Calculated properties

| compound | case | functional | remark | core-level C 1s binding-energy shift (relative to C bonded to 3 H and Si in gaseous SiMe3(NEt2)) [eV] |
|---|---|---|---|---|
| a-SiO2 with OH coverage of 4.1 nm⁻² | C atom (in C7H20NSi, which has no bond to the surface; bonded to 3 H and Si; one of 3 alike) of reacted SiMe3(NEt2) (turned into C7H20NSi (with H from the slab, with no bond to the surface)), 0.69 nm⁻² coverage | PBEsol ΔSCF on r²SCAN+rVV10 geometries | not checked against measurements; one small patch, and a learned potential made the glass; the surface is metastable, as it has a lower form; other products may be lower | 0.46 |